formula	space group	method	result
La3Ir2Si3	Cmcm	DFT (r2SCAN)	electric field gradient V_zz at Ir 19.3 ×10²¹ V/m²; (V_xx − V_yy)/V_zz at the Ir site 0.05; Ir quadrupolar coupling magnitude 380 MHz; Ir NQR frequency ν_NQR (highest line) 190 MHz
AgAu4Bi	F-43m	DFT (r2SCAN)	electric field gradient V_zz at Au -23.8 ×10²¹ V/m²; (V_xx − V_yy)/V_zz at the Au site 0.00; Au quadrupolar coupling magnitude 314 MHz; Au NQR frequency ν_NQR (highest line) 157 MHz
ordered KMg0.5Hg0.5I3	P1, no. 1	r2SCAN+rVV10	electric field gradient V_zz at Hg -29.4 ×10²¹ V/m²; (V_xx − V_yy)/V_zz at the Hg site 0.53
SrIrGa4	Cmcm, no. 63	DFT (r2SCAN)	electric field gradient V_zz at Ir 8.75 ×10²¹ V/m²; (V_xx − V_yy)/V_zz at the Ir site 0.46